DFT results

According to HSE06 ΔSCF on r2SCAN+rVV10 geometries, a surface Si atom (bonded to 3 Si, and to Si of the adsorbate; 0.3 Å below the adsorbate-free surface's top heavy atom) beside reacted SiH(NMe2)3 (split into C4H13N2Si (on Si) and C2H6N (on Si)) on bare Si(100), with buckled dimers (p(2×2)) (coverage 0.85 per nm²) (remark: its lab check passed, but had no case like this; other products may be lower) has an EB(Si 2p3/2) (adsorbate-free surface E_vac = 0, calibrated to one experimental line) of 104.53 eV and a ΔBE(Si 2p3/2) vs. the substrate peak of 0.24 eV.
At the r2SCAN ΔSCF on r2SCAN+rVV10 geometries level, a Si atom (in a molecule with no bond to the surface; bonded to 2 N and 2 C) of intact adsorbed SiMe2(NMe2)2 on α-cristobalite SiO2(101) with 4.9 single silanols per nm² (coverage 0.61 per nm²) (remark: its lab check passed, but had no case like this) shows an EB(Si 2p3/2) (adsorbate-free surface E_vac = 0, calibrated to one experimental line) of 106.47 eV, a ΔBE(Si 2p3/2) vs. the substrate peak of -2.17 eV, an initial-state part of BE(Si 2p3/2) − BE(substrate Si 2p3/2) of -1.75 eV and a final-state contribution to the Si 2p3/2 core-level shift relative to the substrate peak of -0.42 eV.